Within PBEsol on HSE06 geometries, a Sc(Si) center in Si (charge 0, spin 1/2, about Cs symmetry, nucleus: Si with 4 Si at 2.32 to 2.36 Å, 2.32 Å from the atom with the most spin) (remark: sensitive to the k-mesh; rough, as it's sensitive to the k-mesh; the isotropic part lacks core polarization) is found to have an isotropic hyperfine constant a(²⁹Si) of 0.73 MHz and a ²⁹Si dipolar hyperfine coupling T (A∥ = a_iso + 2T) of -2.29 MHz.